DFT results

Compound	Symmetry	System	Theory	Surface energy [J/m2]
KPdPS₄	#136	(102) face, outermost layer a half-occupied layer of P, subsurface S	r2SCAN+rVV10	0.5
AgCuAl₂S₄	#121	(102) face, outermost layer S, subsurface AgCuAl₂S₂	r2SCAN	0.5
europium dicarbide	#139	(101) face, outermost layer a half-occupied layer of Eu, subsurface C	r2SCAN	1.4
CaCu3O4	Pm-3n	(110) surface, ending in half a plane of CuO2 over Cu	r2SCAN	1.3
dysprosium chromate(V) zircon	-	(100) face, outermost layer O, subsurface DyCrO₂	r2SCAN	0.6
gallium(III) phosphate	#20	(001) face, outermost layer a half-occupied layer of Ga, subsurface O	r2SCAN	1.3
BaCo₂Ge₂	#139	(103) face, outermost layer Co, subsurface Ge	r2SCAN	0.9
scheelite-type zirconium(IV) silicate	-	(001) face, outermost layer 2 O, subsurface ZrSi	r2SCAN	1.1
Sc₄AgGaAl₂	#166	(0001) face, outermost layer a half-occupied layer of Ag, subsurface Sc	r2SCAN	1.3
vacancy-ordered double perovskite cesium hexachloroplatinate(IV)	#225	(331) face, outermost layer 2 Cl, subsurface CsCl	r2SCAN+rVV10	0.2
HgZn₃Te₄	#31	(010) face, outermost layer HgZnTe, subsurface Te	r2SCAN+rVV10	0.3
CaV3Sb4	Fmmm	(001) surface, ending in Ca over 2 Sb	r2SCAN	0.3